Computed values

NaNbN2 (space group R-3m) | r2SCAN | K_0: 143 GPa
SnGa2O3 (space group R-3) | r2SCAN+rVV10 | density: 4.97 g/cc | decomposition energy ΔE_d (compound minus competing phases): 168 meV per atom | E_coh per atom: 4.63 eV atom⁻¹
Tc4Ti6Sr15O35 (space group Immm) | r2SCAN | K_0: 155 GPa
ZnNi5 (space group P63/mcm) | r2SCAN | atomic volume: 10.9 Å^3/atom
Th2MnN3 (space group Immm) | PBEsol | magnetic moment: 0.00 Bohr magnetons per atom
FeF3 (space group I4/mcm) | r2SCAN+U | magnetic moment: 0.00 Bohr magnetons per atom
Be4Pd3Co (space group Im-3m), without spin polarization | r2SCAN | E_f: -0.47 eV atom⁻¹
NbSi4N7 (space group F-43m) | r2SCAN | K_0: 235 GPa